Calculations on cubic ordered Mg<sub>0.5</sub>Zn<sub>0.5</sub>Ag (space group Fm-3m, cubic) with DFT-r2SCAN yield a plasma energy of 8.9 eV, a root mean square Fermi speed of 1.42 ×10⁶ m/s, a states of both spins at Fermi level of 0.25 per eV per atom, an electron phonon coupling lambda of 0.32, a transport electron phonon coupling of 0.33 and a phonon energy below which half of the transport coupling lies of 9.5 meV.

With DFT-r2SCAN, we obtain for TbGa3 (space group P63/mmc) a mean phonon frequency (Tb) of 102 cm-1 and a mean phonon frequency (Ga) of 140 cm-1.